Computed values

ZrOTe (P4/nmm) was studied in r2SCAN+rVV10, where its interlayer sliding barrier equals 6.40 meV/Å² and its interlayer sliding barrier (at the harder gap if there are two) equals 6.40 meV/Å².